OH-terminated amorphous SiO2 (4.1 OH nm⁻²), reaction O-H* + Hf(NEtMe)4 → O-Hf(NEtMe)3* + HNEtMe (Hf(NEtMe)4 = tetrakis(ethylmethylamido)hafnium) at a full inhibitor layer of (dimethylamino)trimethylsilane (bound by SiMe3(NMe2) + H* → SiC3H9* + C2H7N; 2.8 per nm²), 1.45 nm² cell; ωB97M-V//r2SCAN+rVV10 (remark: not checked against measurements; one patch of a glass that a learned potential made; the separated products may be too high; the slab has a lower form); overall reaction energy, separated reactants to separated products: -0.06 eV
the reaction SiCl3I* → SiCl3* + I* on Co/Si-terminated CoSi(100); RPBE//rev-vdW-DF2 (remark: not checked against measurements); reaction energy relative to isolated adsorbed species, without coadsorbate interactions: -1.32 eV
reaction Al(CH3CH(CH2)CH3)2(acac)* → Al(CH3CH(CH2)CH3)2* + acac* on Al-terminated RuAl(100), acac: acetylacetonate; RPBE//rev-vdW-DF2 (remark: this method puts whole depositions too far uphill); reaction energy relative to isolated adsorbed species, without coadsorbate interactions: 1.34 eV
reaction TiCl* + H* → Ti* + HCl* on Si-terminated C54-TiSi2(111); rev-vdW-DF2 (remark: this method puts whole depositions too far uphill); reaction energy relative to isolated adsorbed species, without coadsorbate interactions: 2.18 eV
amorphous Si3N4, surface groups: 4.3 NH2/nm² + 4.3 NH/nm², reaction [C5H7O2]* + Ru(tmm)(CO)3 → [C5H7O2]Ru(tmm)(CO)2* + CO (Ru(tmm)(CO)3 = tricarbonyl(trimethylenemethane)ruthenium) at a full inhibitor layer of acetylacetone (enol) (bound by Hacac + NH2* → C5H7O2* + NH3; 3.4 per nm²), 1.16 nm² cell; r2SCAN+rVV10 (remark: not checked against measurements; its edge-sharing tetrahedra may be unusually reactive; one patch of a glass that a learned potential made; the slab has a lower form); reaction energy before product desorption, relative to the separated reactants: 0.64 eV; overall reaction energy, separated reactants to separated products: 0.80 eV
MoOCl4* + Si* -> MoOCl3* + SiCl* on Mo (110); optB88-vdW//rev-vdW-DF2 (remark: this method puts whole depositions too far uphill); reaction energy relative to isolated adsorbed species, without coadsorbate interactions: -0.22 eV
bare Cu2O(111) surface, ligand transfer O* + SF4 → O-SF3* + F*, which hands F to a top Cu atom (originally bonded to 1 O), 1.24 nm² cell; r2SCAN+rVV10 (remark: not checked against measurements; its electronic state is in doubt; other bonds change too); reaction energy ΔEr from the isolated reactants to the product: -2.32 eV
CHCHO* → HCO* + CH* on Pt(111); RPBE//rev-vdW-DF2 (remark: not checked against measurements); reaction energy relative to isolated adsorbed species, without coadsorbate interactions: -0.70 eV
OH-terminated amorphous HfO2 (6.7 OH nm⁻²), reaction O-H* + Hf(NMe2)4 → O-Hf(NMe2)3* + HNMe2 (Hf(NMe2)4 = tetrakis(dimethylamido)hafnium) at a full inhibitor layer of butylphosphonic acid (bound by BuPO3H2 + OH* → PC4H10O3* + H2O; 3.3 per nm²), 1.19 nm² cell; optB88-vdW//r2SCAN+rVV10 (remark: not checked against measurements; one patch of a glass that a learned potential made); reaction energy before product desorption, relative to the separated reactants: 1.07 eV; overall reaction energy, separated reactants to separated products: -0.05 eV
the reaction CH2CN* → CHCN* + H* on Cu(111); rev-vdW-DF2 (remark: not checked against measurements); reaction energy relative to isolated adsorbed species, without coadsorbate interactions: 0.57 eV
clean (110) facet of W, reaction [C7H18NSi]* + Hf(NMe2)4 → NMe2* + [C7H18NSi]Hf(NMe2)3* (Hf(NMe2)4 = tetrakis(dimethylamido)hafnium) at a full inhibitor layer of (diethylamino)trimethylsilane (bound by SiMe3(NEt2) → SiC7H18N* + ½ H2; 2.0 per nm²), 1.48 nm² cell; rev-vdW-DF2//r2SCAN+rVV10 (remark: not checked against measurements); reaction energy before product desorption, relative to the separated reactants: 0.36 eV
reaction Al(CH3CH(CH2)CH3)3* + Ti(N(CH3)2)2Cl2* → Al(CH3CH(CH2)CH3)3Cl* + Ti(N(CH3)2)2Cl* on Al-terminated Al3Ti(110); r2SCAN+rVV10//rev-vdW-DF2 (remark: this method puts whole depositions too far uphill); reaction energy relative to isolated adsorbed species, without coadsorbate interactions: 0.11 eV
CH3N* ⟶ CH2N* + H* at the Si-terminated (011) facet of RhSi (MnP structure type, lattice constants b < a < c); rev-vdW-DF2 (remark: not checked against measurements); reaction energy relative to isolated adsorbed species, without coadsorbate interactions: -0.09 eV
CHCCHCHC* → CCHCHC* + CH* on Co(0001); RPBE//rev-vdW-DF2 (remark: not checked against measurements); reaction energy relative to isolated adsorbed species, without coadsorbate interactions: 0.63 eV
amorphous WO3 with an OH density of 4.1 nm⁻², as a model of native W oxide, reaction [C4H10O3P]* + Ru(tmm)(CO)3 → [C4H10O3P]Ru(tmm)(CO)2* + CO (Ru(tmm)(CO)3 = tricarbonyl(trimethylenemethane)ruthenium) at a full inhibitor layer of butylphosphonic acid (bound by BuPO3H2 + OH* → PC4H10O3* + H2O; 1.4 per nm²), 1.46 nm² cell; HSE06-D3(BJ)//r2SCAN+rVV10 (remark: not checked against measurements; a structure isn't fully relaxed; its electronic state is in doubt; may be too low, as electrons probably enter the slab's coarsely sampled conduction band; one patch of a glass that a learned potential made); overall reaction energy, separated reactants to separated products: 1.30 eV
clean (0001) facet of Ru, reaction AlMe3 → C3H8Al* + H* (by C-H scission; AlMe3 = trimethylaluminium) at a full inhibitor layer of butanethiol (bound by BuSH → C4H9S* + ½ H2; 5.7 per nm²), less one molecule per cell,, 1.57 nm² cell; rev-vdW-DF2//r2SCAN+rVV10 (remark: not checked against measurements; other bonds change too); reaction energy before product desorption, relative to the separated reactants: -1.35 eV
the reaction Al(dmap)* → Al* + dmap* on Al-terminated θ-CuAl2(001), dmap: 1-dimethylamino-2-propoxide; r2SCAN+rVV10//rev-vdW-DF2 (remark: this method puts whole depositions too far uphill); reaction energy relative to isolated adsorbed species, without coadsorbate interactions: -0.33 eV
Rh(CH2CHCHCH2)* → Rh* + CH2CHCHCH2* on the Rh(211) surface; RPBE//rev-vdW-DF2 (remark: this method puts whole depositions too far uphill); reaction energy relative to isolated adsorbed species, without coadsorbate interactions: -0.06 eV
fluorinated In2O3(111) surface of the bixbyite phase at a F coverage of 3.4 nm⁻², ligand transfer F* + Si(CH3)3(NMe2) → NMe2* + SiF(CH3)3, which hands NMe2 to a top In atom (originally bonded to 3 O and 3 F), 1.78 nm² cell; r2SCAN+rVV10 (remark: not checked against measurements; the product has a lower form); overall reaction energy, separated reactants to separated products: 0.09 eV
fragmentation of surface-bound SiCl2N(C(CH3)(NCH(CH3)2))(CH(CH3)2) into surface-bound SiClN(C(CH3)(NCH(CH3)2))(CH(CH3)2) and one Cl adatom on silicon-terminated CoSi2(111); rev-vdW-DF2 (remark: not checked against measurements); reaction energy relative to isolated adsorbed species, without coadsorbate interactions: 0.03 eV
hydrogen transfer from adsorbed CH3O to the Si-terminated (10-11) surface of hexagonal MoSi2 to form adsorbed HCHO; r2SCAN+rVV10//rev-vdW-DF2 (remark: not checked against measurements); reaction energy relative to isolated adsorbed species, without coadsorbate interactions: 0.09 eV
reaction SiF2I(a) → SiFI(a) + F(a) on PtSi(011), Si termination, b < a < c axis convention; optB88-vdW//rev-vdW-DF2 (remark: not checked against measurements); reaction energy relative to isolated adsorbed species, without coadsorbate interactions: -0.23 eV
a-SiCN:H with 39 at.% H (modeled as Si36N22C28H54), reaction Si-N + CH3OH → Si-OCH3 + H-N of one molecule with one Si-N bond, at one 1.72 Å bond picked as typical, with the attacked Si bonded to 2 N and 2 C, and the leaving N to 3 Si at angles of 113° and 121° to the bond; r2SCAN+rVV10 (remark: this method missed its lab check on reaction energies; the glass is a bond-switching model; the attacked bond doesn't fully break); reaction energy relative to the gas-phase molecule and the pristine glass (negative = exothermic): 1.24 eV
amorphous Si2N2O functionalized with NH2 at 1.7/nm², OH at 3.4/nm² and NH at 3.4/nm², reaction O-H* + Si2H6 → O-SiH2(SiH3)* + H2, 1.18 nm² cell; optB88-vdW//r2SCAN+rVV10 (remark: not checked against measurements; its edge-sharing tetrahedra may be unusually reactive; one patch of a glass that a learned potential made; the slab has a lower form); reaction energy before product desorption, relative to the separated reactants: -1.07 eV; overall reaction energy, separated reactants to separated products: -1.13 eV
the reaction Al(dmap)I* → Al(dmap)* + I* on Al/Ni-terminated NiAl(110), dmap: 1-dimethylamino-2-propoxide; rev-vdW-DF2 (remark: this method puts whole depositions too far uphill); reaction energy relative to isolated adsorbed species, without coadsorbate interactions: 0.29 eV
hydrogenated amorphous silicon carbide (SiC:H) with 42% H (modelled as Si40C44H60), reaction Si-CH3 + NH3 → Si-NH2 + CH4 of one molecule with one Si-CH3 bond, at one 1.85 Å bond picked for a low transition state, with the attacked Si bonded to 4 C, and the leaving C to 3 H and 1 Si at angles of 105°, 111° and 116° to the bond; PBE0-D3(BJ) on r2SCAN+rVV10 geometries (remark: the same calculation in r2SCAN+rVV10 missed its lab check on reaction energies; the glass is a bond-switching model); reaction energy ΔE (from the isolated molecule and bare glass, byproduct released as gas, negative if favorable): -0.73 eV
the reaction SiI2N(CH3)2* → N(CH3)2* + SiI2* on Si-terminated TiSi(210) (axes b < c < a); r2SCAN+rVV10//rev-vdW-DF2 (remark: not checked against measurements; a bond is so stretched that an adsorbate may be little more than its pieces); reaction energy relative to isolated adsorbed species, without coadsorbate interactions: 0.25 eV
reaction NiCp2* → Ni(cyclo[CCHCHCHCH])(Cp)* + H* on Ni-terminated δ-Ni2Si(100) (axes b < a < c); rev-vdW-DF2 (remark: this method puts whole depositions too far uphill); reaction energy relative to isolated adsorbed species, without coadsorbate interactions: -2.35 eV
the reaction CH3C* → CH3* + C* on N/Ti-terminated TiN(100); RPBE//rev-vdW-DF2 (remark: not checked against measurements); reaction energy relative to isolated adsorbed species, without coadsorbate interactions: 0.81 eV
hydroxylated m-ZrO2(-111), bridging OH coverage 4.5 nm⁻², reaction O-H* + Hf(MeCp)2Me(OMe) → O-Hf(MeCp)2(OMe)* + CH4 (Hf(MeCp)2Me(OMe) = methoxo(methyl)bis(methylcyclopentadienyl)hafnium), 1.33 nm² cell; ωB97M-V//r2SCAN+rVV10 (remark: not checked against measurements; other bonds change too); reaction energy before product desorption, relative to the separated reactants: -3.42 eV; overall reaction energy, separated reactants to separated products: -3.19 eV; desorption energy of the gaseous by-product: 0.23 eV
the reaction AlH(CH3)Cl* → Al(CH3)Cl* + H* on Al/Ir-terminated IrAl(110); RPBE//rev-vdW-DF2 (remark: this method puts whole depositions too far uphill; a bond is so stretched that an adsorbate may be little more than its pieces); reaction energy relative to isolated adsorbed species, without coadsorbate interactions: 0.05 eV
the reaction cyclo[CH(SiCl2)CHCHCHCH]* → (Cp)* + SiCl2* on Si-terminated ZrSi2(021) (axes c < a < b); rev-vdW-DF2 (remark: not checked against measurements); reaction energy relative to isolated adsorbed species, without coadsorbate interactions: -0.34 eV